DFT results

Task: estimate the r2SCAN+rVV10 and r2SCAN result for MgCdTeSe (space group Cc).
Answer: elastic constant C$_{46}$ 0.0 GPa

Q: What does DFT-r2SCAN give for InGaS$_3$ (space group P6$_1$, no. 169)?
A: The elastic constant C$_{11}$ is 50.9 GPa, the elastic constant C$_{12}$ is 22.3 GPa, the elastic constant C$_{13}$ is 19.7 GPa, the elastic constant C$_{33}$ is 66.1 GPa and the elastic constant C$_{44}$ is 23.1 GPa.

Task: estimate the DFT-r2SCAN result for MgZn$_3$S$_4$ (space group I-42m, no. 121).
Answer: elastic constant C$_{11}$ 97.9 GPa, elastic constant C$_{12}$ 61.3 GPa, elastic constant C$_{13}$ 61.5 GPa, elastic constant C$_{33}$ 97.7 GPa, elastic constant C$_{44}$ 43.2 GPa and elastic constant C$_{66}$ 43.1 GPa

Q: What does r2SCAN+U and HSE06 give for Ba$_3$Mo$_2$O$_8$ (space group C2, no. 5)?
A: The elastic constant C$_{11}$ is 75.7 GPa, the elastic constant C$_{12}$ is 37.4 GPa, the elastic constant C$_{13}$ is 36.8 GPa, the elastic constant C$_{22}$ is 91.1 GPa, the elastic constant C$_{23}$ is 46.8 GPa and the elastic constant C$_{33}$ is 132 GPa.